| formula | space group | case | method | remark | result | expt. |
|---|---|---|---|---|---|---|
| RuWB₄ | P6̄m2, no. 187 | (112̄0) slab, 8.7 Å film | PBEsol+DMFT | - | largest lasting magnetic moment of any d shell in the paramagnetic regime 0.082 μ_B; maximum equal-time d-shell moment 1.537 μ_B; m*/m_band 1.052 | - |
| GaNi₂La₂ | Cmmm, no. 65 | - | r2SCAN+SOC | - | theoretical E_gap 0.00 eV | - |
| Ti₃Sb | Pm3̄m, no. 221 | - | SG4 | doubtful: it includes the strain energy of another functional's geometry | formation energy per atom -0.42 eV atom⁻¹ | - |
| Ge₃C₂ | I4̄m2, no. 119 | substitutional In impurity at the Ge site (In_Ge) (site 1 of 4), 8.33% In | r2SCAN meta-GGA | - | electronic density of states near the Fermi level (within about 0.4 eV) 0.081 states/eV per atom | - |
| L12 AlPt₃ | - | substitutional Si impurity at the Pt site (Si_Pt), 4.17% Si | DFT (PBEsol) | - | electronic density of states near the Fermi level (within about 0.4 eV) 0.403 states/eV per atom | - |
| AlInCd₃O₆ | R3m, no. 160 | neutral O vacancy defect (Vac_O) (site 6 of 6), 33-atom cell | HSE06 hybrid DFT | - | theoretical largest Eg near the Fermi energy 1.250 eV; theoretical occupied-unoccupied gap 1.250 eV | - |
| YLi₂RbCl₆ | R3̄, no. 148 | - | DFT (PBEsol) | - | mean atomic volume 28.4 Å3/atom | - |
| TiNb₂HfO₈ | C2, no. 5 | neutral O vacancy defect (Vac_O) (next to 1 Hf and 2 Nb), 36-atom cell, from the pure elements | HSE06 hybrid DFT | doubtful: it includes the strain energy of another functional's geometry | formation energy 5.59 eV | - |
| Ni2AuIn4 | R-3m | (10-11) surface, 3.6 Å film | HSE12s | doubtful: it includes the strain energy of another functional's geometry | surface energy γ 0.79 J/m2 | - |
| Zn₂AgLa | Fm3̄m, no. 225 | (110) slab, 4.8 Å film | r2SCAN meta-GGA | - | average nearest-neighbor distance 2.818 Å; slab thickness d between the centres of the outermost atoms 2.783 Å; shortest nearest-neighbor distance 2.734 Å | - |
| SrAg2GeS4 | Pmn21 | (010) surface, 13.0 Å film | HSE06 hybrid DFT | - | theoretical E_gap 2.78 eV | bulk SrAg2GeS4 (tetragonal): band gap 1.73 eV |
| GaZnMn₄C₂ | P6̄m2, no. 187 | - | DFT (PBEsol) | - | mean atomic volume 10.7 Å3/atom | - |
| AlGaCl₄ | P2₁/c, no. 14 | substitutional O impurity at the Cl site (O_Cl) (site 2 of 4), 1 in 16 | HSE06 hybrid DFT | doubtful: the result may have an error that comes from the set-up or the analysis | maximum local spin moment 0.210 μ_B | - |
| Tl₂Se₅ | C2/m, no. 12 | (010) slab, 12.3 Å film | r2SCAN meta-GGA | - | surface energy γ 0.17 J/m2 | - |
| CdZn6O7 | Imm2 | neutral O vacancy (site 3 of 4), 28-atom cell, from the pure elements | DFT-LDA | doubtful: it includes the strain energy of another functional's geometry | formation energy 4.03 eV | - |
| HfInAgS₄ | Imma, no. 74 | substitutional Pb impurity at the In site (Pb_In), 1 in 4 | vdW-DF2 | - | substitutional energy 0.63 eV | - |
| Cu₂BaP₂ | Cmme, no. 67 | substitutional As impurity at the P site (As_P) (4-fold site), 1 in 12 | DFT (PBEsol) | doubtful: it relaxed to a cell whose proportions differ from the given one's by over 8% | electronic density of states near the Fermi level (within about 0.4 eV) 0.343 states/eV per atom | - |
| AlCa₂O₄ | I4/mmm, no. 139 | substitutional Si impurity at the Al site (Si_Al), 1 in 5 | r2SCAN+SOC | - | substitutional energy -1.91 eV | - |
| Ta2MoN3 | P-6m2 | neutral Mo-on-Ta antisite, 24-atom cell | HSE06 hybrid DFT | - | electronic density of states near the Fermi level (within about 0.4 eV) 0.304 states/eV per atom | - |
| CuBaSbSe₃ | P2₁/m, no. 11 | - | HSE06 hybrid DFT | - | cell length a 8.852 Å; cell length b 4.174 Å; unit-cell parameter c 9.194 Å; crystal density 5.661 g cm⁻³; average nearest-neighbor distance 2.753 Å; β (conventional cell) 104.9 deg | - |
| Ba2NiN2 | I4/mmm | (001) surface, 18.9 Å film | optB86b-vdW+U | doubtful: it includes the strain energy of another functional's geometry | surface energy γ 0.71 J/m2 | - |
| TaYN₂ | P6₃/mmc, no. 194 | (112̄0) slab, 6.3 Å film | r2SCAN+SOC | doubtful: it includes the strain energy of another functional's geometry | surface energy γ 2.29 J/m2 | - |
| Mg2YGa4 | C2/c | (001) surface, 5.7 Å film | DFT (PBEsol) | - | average nearest-neighbor distance 2.638 Å; slab thickness d between the centres of the outermost atoms 5.405 Å; shortest nearest-neighbor distance 2.504 Å | - |
| MnPdNiGa | I-4m2 | Si substituting for Ga, 20% Si | DFT-LDA | - | electronic density of states near the Fermi level (within about 0.4 eV) 0.624 states/eV per atom; spin polarisation near the Fermi level -26.74 %; total spin moment ms of the cell 20.17 μ_B; maximum local spin moment 3.379 μ_B | - |
| Ag3AsS4 | Pmn21 | Ta substituting for Ag (site 2 of 2), 1 in 12 | r2SCAN meta-GGA | - | cell length a 7.814 Å; cell length b 7.057 Å; unit-cell parameter c 6.696 Å; average distance from the dopant site to its 4 nearest neighbors 2.298 Å; relative variation of the volume per atom 1.940 % | - |
| LuLiS₂ | R3̄m, no. 166 | - | r2SCAN meta-GGA | - | mean atomic volume 19.4 Å3/atom | - |
| Pt₂Sc₃Mg | Pmc2₁, no. 26 | substitutional Hf impurity at the Sc site (Hf_Sc) (site 1 of 3), 1 in 12 | DFT (PBEsol) | - | electronic density of states near the Fermi level (within about 0.4 eV) 0.799 states/eV per atom | - |
| AuCu2GaTe4 | I-42m | - | DFT-LDA | - | electronic density of states near the Fermi level (within about 0.4 eV) 0.532 states/eV per atom | - |
| CuLaMgP₂ | P3m1, no. 156 | (112̄0) slab, 8.2 Å film | mBEEF | doubtful: it includes the strain energy of another functional's geometry | surface energy γ 0.87 J/m2 | - |
| InGaAl2P4 | I-4 | neutral P vacancy, 32-atom cell | TM | - | theoretical largest Eg near the Fermi energy 0.714 eV; theoretical occupied-unoccupied gap 0.000 eV | - |
| TiMn₂S₄ | C2/m, no. 12 | (010) slab, 4.9 Å film | HSE06 hybrid DFT | doubtful | ionization potential 5.60 eV | - |
| AlCuCoTa | P4mm, no. 99 | substitutional Fe impurity at the Co site (Fe_Co), 1 in 8 | r2SCAN meta-GGA | - | cell length a 2.819 Å; unit-cell parameter c 6.616 Å; average distance from the dopant site to its 13 nearest neighbors 2.658 Å; relative variation of the volume per atom 0.143 % | - |